Computed values

## HgAs2 (P63/mmc), temperature: 600, bands: hse06, doping: 21
Boltzmann transport at a constant relaxation time (r2SCAN's bands fitted to HSE06's, with spin-orbit coupling) results
S (n-type, 10²¹ cm⁻³, 600 K, constant τ): -74 uV/K
electron transport effective mass at 600 K and a carrier density of 10²¹ cm⁻³: 0.27 m₀
Fermi surface complexity factor at an electron concentration of 10²¹ cm⁻³ and 600 K: 10.0
peak thermoelectric power factor (PF) for electrons at 600 K with a constant relaxation time of 10 fs: 66.1 μW/(cm K²)
maximum n-type power factor along the best axis at 600 K (τ = 10 fs): 76.5 μW/(cm K²)
best-to-worst-axis S²σ ratio at 600 K, at the electron concentration that maximises the best-axis S²σ: 1.7